* Ag₄Zn₄Sn₃O₁₂ (R3m, rhombohedral): HSE06 calculated energy band gap 1.78 eV
* K2Sc6Se3S6 (P-31m): r2SCAN formation energy -2.02 eV per atom
* La₇BiNi₈O₁₆(O₂)₈ (P1, triclinic): r2SCAN+U cell volume per atom 12.8 A^3/atom
* BiAsSe3 (P21/c): HSE06 calculated min. direct gap 1.76 eV, calculated Eg (with SOC) 1.32 eV
* KMg₆Hf₁₁Cd₃ZnB₃₀ (P31m, trigonal): r2SCAN ρ 7.15 g/cm^3, formation energy with respect to competing phases 59 meV atom⁻¹, cohesive energy 5.90 eV per atom, Fermi-level density of states 0.12 per eV per atom
* SrTaN2 (P21/m), (001) surface: r2SCAN+rVV10 work function Φ 2.79 eV
* Ti₈MoC₆Sb₂ (Cm, monoclinic), He interstitial defect: PBEsol He binding energy (one added atom) -1.16 eV, change in cell volume induced by one extra helium atom 3.9 Å^3, He-induced change in net cell magnetic moment (one atom added) 0.00 Bohr magnetons
* ZnGa₂GeN₄ (I-4, tetragonal), ion: Cu, by: interstitial, directions: 1: a search for hops corrected in HSE06 (with a learned potential, which alone relaxed some or all structures) copper interstitial migration energy along the most favorable pathway (HSE06) 1.19 eV
* Mg₄CrO₄N (I4/mmm, tetragonal): r2SCAN+rVV10 formation energy -2.58 eV per atom
* KBa7V4O16TeI (Cm): r2SCAN formation energy with respect to competing phases 66 meV atom⁻¹
* SrAl₂O₄ (strontium aluminate) (P2₁, monoclinic), (010) facet: r2SCAN+rVV10 surface energy per unit area 1.62 J m⁻²
* Zn2Ti3O8 (P4332): HSE06 formation energy -2.71 eV per atom
* Nb4C3Sb2 (R-3m), (0001) surface: r2SCAN+rVV10 surface energy per unit area 0.19 J m⁻²
* GaAlS3 (Cmc21): r2SCAN+rVV10 shear modulus 26 GPa, elastic modulus (E) 67 GPa
* Pb₁₁In₆SnTe₁₂I₆ (Cm, monoclinic): r2SCAN+rVV10 formation energy -0.43 eV per atom
* SiAsSe (C2, monoclinic): r2SCAN+rVV10 ρ 4.01 g/cm^3, formation energy with respect to competing phases 8 meV atom⁻¹, cohesive energy 3.83 eV per atom
* CsKPd (Pnma), (100) surface: r2SCAN surface energy per unit area 0.20 J m⁻²
* Bi₂Zr₅O₁₃ (P-1, triclinic): r2SCAN magnetization M 0.00 μB/atom
* Gd₃Al₅O₁₂ (GAG) (Ia-3d, cubic), neutral missing O atom, O-rich: r2SCAN E_f 6.93 eV
* Nd₇CO₁₀ (P-1, triclinic): r2SCAN ρ 6.98 g/cm^3, formation energy with respect to competing phases 42 meV atom⁻¹
* thiospinel CuIr2S4 (Fd-3m), (100) surface: r2SCAN+rVV10 surface energy per unit area 1.14 J m⁻²
* NaLi₂BO₃ (P2₁/m, monoclinic): r2SCAN formation energy with respect to competing phases 21 meV atom⁻¹
* Bi₂ZnO₄ (P4₂/mbc, tetragonal): r2SCAN calculated energy band gap 2.64 eV
* TlAgO₂ (R-3m, rhombohedral): r2SCAN ρ 8.78 g/cm^3, formation energy with respect to competing phases -8 meV atom⁻¹, cohesive energy 3.21 eV per atom